Simulation summary

Calculations on the reaction N2H4* → NH2NH* + H* on Ru(10-15) precovered with 8.9 NH per nm² (1.35 nm² cell) with harmonic transition-state theory on optB88-vdW//rev-vdW-DF2 (remark: the same calculation in rev-vdW-DF2 missed its lab check on clean surfaces' barriers) yield a base-10 logarithm of the forward reaction rate constant in s⁻¹ at 200 °C of 5.6, a base-10 logarithm of the forward reaction rate constant in s⁻¹ at 300 °C of 6.7, a base-10 logarithm of the forward reaction rate constant in s⁻¹ at 400 °C of 7.6 and a log10 of the reverse rate constant in s⁻¹ at 300 °C, per site at unit coverages of 5.9.
Calculations on the reaction Rh(C2H4)2(acac)* → Rh(C2H4)(acac)* + C2H4* on Rh(211) precovered with 11.2 H per nm² (1.78 nm² cell, acac: acetylacetonate) with harmonic transition-state theory on RPBE//rev-vdW-DF2 (remark: DFT didn't follow the whole path; may be too fast, as any rise to the separated fragments isn't counted; the reactant is unbound in this method, so this means little) yield a base-10 logarithm of the forward reaction rate constant in s⁻¹ at 200 °C of 10.6, a base-10 logarithm of the forward reaction rate constant in s⁻¹ at 300 °C of 11.0 and a base-10 logarithm of the forward reaction rate constant in s⁻¹ at 400 °C of 11.3.